DFT results

formula	system	theory	restoring force on S at 8.87 fs [eV/Å]	restoring force on S at 19.84 fs [eV/Å]	restoring force on S at 35.14 fs [eV/Å]	restoring force on S at 56.75 fs [eV/Å]	restoring force on S at 82.22 fs [eV/Å]
initially bare Mo(100), then modified (added S: 15.2 per nm²)	recoil ejection of S from the surface, kick along the outward normal to the S atom, which has 3 S-Mo bonds to the surface and is outermost, 0.79 nm² cell at 0 K, one trajectory after a recoil of 6.365 eV	r²SCAN molecular dynamics	4.03	3.83	1.85	0.81	0.39